r2SCAN+U gives Ra5Ni5F29 [P1] a cell volume per atom of 14.7 A^3/atom.

DFT (r2SCAN) predicts that Li2Pt3O7 [C2/m] has a D_calc of 8.81 g/cm^3 and an energy of cohesion of 4.34 eV/atom.

DFT (r2SCAN) predicts that MoSn2 [P6222] has a cell volume per atom of 20.8 A^3/atom.

DFT (r2SCAN) predicts that CsKTeBr4 [Pmmm] has a ΔEf of -1.30 eV/atom.

DFT (r2SCAN) predicts that Ca2IrSi [Amm2] has a calculated E_gap of 0.00 eV.

HSEsol predicts that Cs2Zn3TeS3 [P21/c] has a cell volume per atom of 27.4 A^3/atom.

DFT (r2SCAN) gives BaLaNiRuO6 [R3] a net magnetization of 0.00 Bohr magnetons per atom.

r2SCAN+rVV10 gives CaEu2WO6 [R-3] a cell volume per atom of 13.5 A^3/atom.

DFT (r2SCAN) gives Li6CCl2 [Immm] a D_calc of 1.54 g/cm^3, a ΔE vs. competing phases of 183 meV/atom and an energy of cohesion of 2.94 eV/atom.

DD-r2SCANH with spin-orbit coupling gives Li3SbS4 [I-42m] a DD-r2SCANH minimum direct gap minus fundamental gap of 0.05 eV.

r2SCAN+U predicts that La3Mn2As2F7 [Amm2] has a maximum atomic magnetic moment μ_max of 4.26 μB, a magnetic polarization J of 0.00 T and a magnetic energy difference ΔE = E_other − EFM (lowest-energy other order) of -284 meV per magnetic atom.

r2SCAN+rVV10 predicts that NaOH [P21/m] has a net magnetization of 0.00 Bohr magnetons per atom.

DFT (r2SCAN) gives Mn3Ni2PtAs3 [I-4m2] a D_calc of 8.24 g/cm^3, a ΔE vs. competing phases of 51 meV/atom, an energy of cohesion of 4.14 eV/atom and an electronic density of states at the Fermi level N(EF) of 0.30 per eV per atom.

r2SCAN+rVV10 gives Li3BiHgS4 [Cm] a D_calc of 4.83 g/cm^3 and an energy of cohesion of 3.16 eV/atom.

r2SCAN+rVV10 predicts that Rb2CuAuBr6 [I4/mmm] has a calculated E_gap of 0.30 eV.

DFT (r2SCAN) gives Na3Cu7S7 [P-6m2] a ΔEf of -0.58 eV/atom.